Nb<sub>4</sub>RhPt<sub>3</sub>(110) surface [P4/mmm, #123], 5.9 Å slab / r2SCAN+SOC / work function 4.51 eV
NbPt<sub>7</sub> [P-1, #2] / PBEsol+DMFT / calculated E<sub>g</sub> 0.00 eV
TiV [P4/nmm, #129], Nb at the Ti position, 1 in every 16 substituted / HSE06 hybrid DFT / substitutional energy -0.09 eV
YAgS<sub>2</sub>(100) surface [C2, #5], 13.3 Å slab / DFT-LDA / calculated E<sub>g</sub> 1.61 eV
pyrite IrO<sub>2</sub>, Br at the O position, 1 in every 16 substituted / r2SCAN meta-GGA / near-Fermi-level density of states (DOS, window half-width ≈ 0.4 eV) 0.626 states/eV per atom
CaTi<sub>2</sub>O<sub>4</sub> [Cmcm, #63], Hf at the Ca position, 1 in every 6 substituted / DFT (PBEsol) (remark: doubtful: two programs disagree under PBEsol) / substitutional energy 1.89 eV
Mg<sub>4</sub>Pd<sub>2</sub>Sn<sub>5</sub> [P2/m, #10], neutral Mg self-interstitial, 33-atom simulation cell, with respect to the elemental phases / PET-OMat-S (machine-learned potential) / energy of formation 0.88 eV
Ca<sub>3</sub>Mg<sub>2</sub>In<sub>3</sub> [Immm, #71] / HSE06 hybrid DFT (remark: doubtful: it includes the strain energy of another functional's geometry) / formation enthalpy -0.33 eV per atom